According to LAK, hexagonal PbHfSi3O9 in #188 has an electron effective mass of 1.53 m_e.
At the rev-vdW-DF2 level, a sheet of InS in P63/mmc (2 layers) shows an electron effective mass of 0.21 m_e.
According to PW91, rhombohedral Mg2CdZn3O6 in #146 has an electron effective mass of 0.22 m_e.
According to PBEsol, trigonal K9Te3HF2 in #164 has an electron effective mass of 0.39 m_e.